PET-OMAD-S (machine-learned potential) predicts that FeSi-type AlPd (remark: without LO-TO splitting) has an ω$_{max}$(Γ) of 334 cm-1.
DFT (r2SCAN) predicts that NbTaN (space group P4/nmm, tetragonal) (remark: without LO-TO splitting) has an ω$_{max}$(Γ) of 570 cm-1.
DFT (PBEsol) gives MoZr$_2$C (space group P6$_3$/mmc, hexagonal) (remark: without LO-TO splitting) an ω$_{max}$(Γ) of 541 cm-1.
DFT (LDA) predicts that fluorite-type lanthanum dihydride (+3% biaxial strain in the (001) plane) (remark: without LO-TO splitting) has an ω$_{max}$(Γ) of 960 cm-1.